First-principles data

cubic Zn8TeSe7 (F-43m, no. 216) was studied in HSE06, where its theoretical band gap including spin-orbit coupling equals 1.94 eV.
Within r2SCAN+rVV10, cubic TaN(100) deposited on trigonal Mg3Sb2(0001), fit 2 is found to have a shortest interatomic distance across the interface of 2.08 angstrom and a potential step due to the interface dipole of 0.0499 eV.
orthorhombic SrZn2O3 (Cmc21, no. 36) was studied in r2SCAN, where its modulus of rigidity (G) equals 29 GPa and its Young modulus equals 81 GPa.
Within r2SCAN+rVV10, cubic CdF2(111) deposited on cubic Ar(111) is found to have a separation work of 0.171 J m-2, a shortest interatomic distance across the interface of 3.49 angstrom and a potential step due to the interface dipole of 0.273 eV.
a film of rhombohedral RhF3(01-12) on trigonal SiO2(10-10) was studied in r2SCAN+rVV10 with HSE06 band edges, where its CBM of RhF3 relative to SiO2 equals -2.97 eV.
hexagonal GaN(11-20) deposited on tetragonal Si3Ge(112) [diamond structure (110)] was studied in r2SCAN+rVV10, where its separation work equals 2.41 J m-2, its shortest interatomic distance across the interface equals 1.78 angstrom and its potential step due to the interface dipole equals -0.494 eV.
CaO(110) covered by Ru(0001) was studied in r2SCAN+rVV10 (remark: this method failed a lab check: a work of adhesion's change between two substrates), where its ideal work of separation (W_sep) equals 1.71 J m-2, its min(W_sep, 2γ_metal) equals 1.71 J m-2 and its wetting angle equals 118 deg.
Cmcm Y3Ge4(001) on P-4m2 InGaP2(100) [zincblende (110)] was studied in r2SCAN+rVV10, where its shortest interatomic distance across the interface equals 2.59 angstrom and its potential step due to the interface dipole equals -1.62 eV.
a ZrSSe/HfS2 heterobilayer was studied in HSE06 with r2SCAN's spin-orbit shift, where its theoretical bandgap of HfS2 equals 2.01 eV and its theoretical bandgap of ZrSSe equals 1.38 eV.
Within r2SCAN+rVV10, P63/mmc La(0001) on P21/c HfO2(10-1) (remark: this method failed a lab check: work of separation) is found to have a separation work of 1.74 J m-2.
a film of antifluorite Na2O(111) on α-CaF2(111), fit 2 was studied in r2SCAN+rVV10 with HSE06 band edges, where its VBM of Na2O relative to CaF2 equals 5.70 eV and its CBM of Na2O relative to CaF2 equals -0.203 eV.
Within r2SCAN+rVV10, cubic CoGa(110) deposited on cubic YPd3(110), fit 3 is found to have a separation work of 3.29 J m-2, a shortest interatomic distance across the interface of 2.43 angstrom and a contact potential difference of 0.508 eV.
tetragonal AgAlSe2(101) deposited on hexagonal MoTe2(0001) was studied in r2SCAN+rVV10, where its separation work equals 0.267 J m-2, its shortest interatomic distance across the interface equals 3.02 angstrom and its potential step due to the interface dipole equals 0.339 eV.
Within r2SCAN with HSE06 band edges, a PdCoO2 contact on InGaAs2(110) (remark: this method failed a lab check: a barrier's change between two contacts on one III–V crystal; this method failed a lab check: a barrier's change between two nitrides or other such compounds on Si or Ge) is found to have an electron barrier height of -0.00594 eV and a hole barrier height of 0.525 eV.
Within r2SCAN+rVV10, a VTe2 contact to monolayer MoTe2 is found to have a W_ad (unrelaxed) of 0.330 J m-2, an interlayer distance of 3.60 angstrom, a contact work function of 4.82 eV and a vacuum level shift on adding the 2D layer of -0.137 eV.
Within r2SCAN+rVV10, orthorhombic SrSn(010) deposited on hexagonal MoTe2(0001) (remark: this method failed a lab check: work of separation) is found to have a separation work of 0.611 J m-2.
Within r2SCAN+rVV10, hexagonal MoP(10-10) deposited on orthorhombic ScAlN2(010) [wurtzite (10-10)] (remark: this method failed a lab check: work of separation) is found to have a separation work of 1.78 J m-2.
a film of cubic GaSb(110) on cubic BaSnO3(100) was studied in r2SCAN+rVV10 with HSE06 band edges, where its VBM of GaSb relative to BaSnO3 equals 2.62 eV and its CBM of GaSb relative to BaSnO3 equals 0.647 eV.
a CaI2/InSe heterobilayer was studied in r2SCAN+rVV10 with HSE06 band edges (remark: this method failed a lab check: barrier for holes), where its VBM of InSe relative to CaI2 equals 0.610 eV.
orthorhombic NiFe2O4(100) [spinel (110)] deposited on tetragonal SnO2(100) was studied in r2SCAN+rVV10, where its separation work equals 1.86 J m-2, its shortest interatomic distance across the interface equals 1.88 angstrom and its potential step due to the interface dipole equals -0.444 eV.
Within r2SCAN+rVV10, tetragonal TaO2(100) deposited on hexagonal MoS2(0001) is found to have a shortest interatomic distance across the interface of 3.05 angstrom and a potential step due to the interface dipole of 0.297 eV.
Within r2SCAN+rVV10, the VPS3 bilayer is found to have a normal stiffness of 54.5 GPa/nm, a shear stiffness per unit area of 13.8 GPa/nm and an interlayer gap d_gap (nucleus to nucleus) of 3.27 angstrom.
Within r2SCAN+rVV10 with HSE06 band edges, Fm-3m NaBr(100) on R-3m RbDyO2(10-11), fit 3 (remark: 4f levels left out) is found to have a VBM of NaBr relative to RbDyO2 of -1.12 eV and a CBM of NaBr relative to RbDyO2 of -0.820 eV.
monoclinic NiWO4(120) with a monoclinic MoO2(10-1) overlayer was studied in r2SCAN+rVV10 with HSE06 band edges (remark: this method failed a lab check: a barrier's change between two metals on one substrate), where its electron barrier height equals 1.21 eV and its hole barrier height equals 2.68 eV.
Within r2SCAN with HSE06 band edges, a NbB2 contact on GaP(100) (remark: this method failed a lab check: a barrier's change between two contacts on one III–V crystal; this method failed a lab check: a barrier's change between two nitrides or other such compounds on Si or Ge) is found to have an electron barrier height of 1.04 eV and a hole barrier height of 1.19 eV.
a ZnPS3/GeSe heterobilayer was studied in r2SCAN+rVV10 with HSE06 band edges (remark: this method failed a lab check: barrier for holes), where its VBM of GeSe relative to ZnPS3 equals 1.78 eV.
CaCu5-type YCo5(0001) deposited on trigonal BaMg2Bi2(0001) was studied in r2SCAN+rVV10, where its shortest interatomic distance across the interface equals 2.77 angstrom and its potential step due to the interface dipole equals 1.11 eV.
cubic Ir(100) deposited on cation-ordered rock-salt Li3NbO4(100) was studied in r2SCAN+rVV10, where its shortest interatomic distance across the interface equals 2.18 angstrom and its potential step due to the interface dipole equals 1.90 eV.
Within r2SCAN+rVV10, I4/mmm Ba4Sb2O(001) on Fm-3m LiI(100) is found to have a separation work of 0.347 J m-2, a shortest interatomic distance across the interface of 2.72 angstrom and a potential step due to the interface dipole of -0.396 eV.
Within r2SCAN+rVV10, C11b TaNi2(001) deposited on rhombohedral AgScO2(01-12) is found to have a shortest interatomic distance across the interface of 2.02 angstrom and a potential step due to the interface dipole of 1.55 eV.
Within r2SCAN+rVV10, BeO(10−10) covered by Pb(001) is found to have an interfacial distance of 3.20 angstrom.
monoclinic TiW4 (C2/m, no. 12) was studied in r2SCAN, where its bulk modulus B equals 269 GPa.